DFT results

With r²SCAN, we obtain for Cs at the K position (CsK) in cubic potassium hexafluoromanganate(IV) (1 in every 8 substituted) a unit-cell parameter a of 8.248 Å, a ⟨d⟩ from the doped site to its 12 NNs of 3.041 Å and a relative change in volume per atom of 4.888 %.
Calculations on Ga substituting for Al in CrPt2Al in P4/mmm (12.5% Ga) with GGA-PBEsol yield a unit-cell parameter a of 3.959 Å, a unit-cell edge length c of 3.637 Å, a ⟨d⟩ from the doped site to its 12 NNs of 2.734 Å and a relative change in volume per atom of 0.189 %.
Calculations on Pt₂Ni₁₂Si₇ in P6̄ with r²SCAN yield a unit-cell parameter a of 9.899 Å and a unit-cell edge length c of 2.786 Å.
With r²SCAN, we obtain for C at the P position (CP) in Al₂NP in Pmc2₁ (C doping level: 25%) a unit-cell parameter a of 3.273 Å, a unit-cell parameter b of 6.033 Å, a unit-cell edge length c of 5.574 Å, a ⟨d⟩ from the doped site to its 4 NNs of 2.053 Å and a relative change in volume per atom of -6.720 %.
Calculations on Sb at the Se position (SbSe) (site 2 of 3) in HfSnSSe₃ in P1 (1 in every 18 substituted) with rVV10 yield a unit-cell parameter a of 6.681 Å, a unit-cell parameter b of 7.242 Å, a unit-cell edge length c of 7.185 Å and a relative change in volume per atom of 2.240 %.
Calculations on LuScO₂ in R3̄m with r²SCAN yield a unit-cell parameter a of 3.467 Å and a unit-cell edge length c of 18.28 Å.
With r²SCAN, we obtain for Mg at the Ti position (MgTi) (14-fold site) in Ti₃Ru in P4/mmm (1 in every 24 substituted) a unit-cell parameter a of 3.079 Å, a unit-cell edge length c of 6.702 Å, a ⟨d⟩ from the doped site to its 14 NNs of 3.051 Å and a relative change in volume per atom of 0.733 %.
With r²SCAN, we obtain for B at the C position (BC) (4-fold site) in Al₆C₃N₂ in R3̄m (1 in every 12 substituted) a unit-cell parameter a of 3.261 Å, a unit-cell edge length c of 40.50 Å, a ⟨d⟩ from the doped site to its 4 NNs of 2.007 Å and a relative change in volume per atom of 0.919 %.
With r²SCAN, we obtain for Ti at the Zr position (TiZr) in Sc₃ZrGe₂C₂ in P3m1 (1 in every 4 substituted) a unit-cell parameter a of 3.315 Å, a unit-cell edge length c of 13.76 Å, a ⟨d⟩ from the doped site to its 3 NNs of 2.145 Å and a relative change in volume per atom of -1.397 %.
Calculations on I at the Te position (ITe) (site 5 of 6) in Cd₃Zn₅Te₈ in Pmm2 (1 in every 16 substituted) with r²SCAN yield a unit-cell parameter a of 4.446 Å, a unit-cell parameter b of 9.016 Å, a unit-cell edge length c of 12.58 Å, a ⟨d⟩ from the doped site to its 4 NNs of 2.959 Å and a relative change in volume per atom of 1.657 %.
With r²SCAN, we obtain for Se at the N position (SeN) in Hf₃Zn₃N in Fd3̄m (1 in every 4 substituted) a unit-cell parameter a of 12.16 Å, a ⟨d⟩ from the doped site to its 6 NNs of 2.507 Å and a relative change in volume per atom of 5.680 %.
With r²SCAN, we obtain for HfMn2Pt9 in P4/mmm a unit-cell parameter a of 3.948 Å and a unit-cell edge length c of 11.81 Å.